Simulation summary

Calculations on an In atom (bonded to 5 O and 1 H; to 6 O without the defect; 1.90 Å from the defect) at an O vacancy holding two H (charge 0; as two H on metals; the missing O was bonded to 3 In and 1 Zn; nearest metals Zn at 1.9 Å, In at 2.2 Å, In at 2.2 Å, In at 2.3 Å and Zn at 3.0 Å) in a-InGaZnO4 with r²SCAN (remark: not checked against measurements; a learned potential made the glass; with the core hole its sign may differ) yield an initial-state contribution to the In 1s binding energy shift from the average over In atoms in the defect-free film of 0.03 eV and an initial-state ΔBE(In 1s) vs. the same atom without the defect of 0.32 eV.